Simulation summary

| Compound | Symmetry | Theory | Mean Bader charge on nickel atoms [e] | Mean Bader charge on copper atoms [e] |
|---|---|---|---|---|
| NiCu3 | Pmmm | r²SCAN | -0.07 | 0.02 |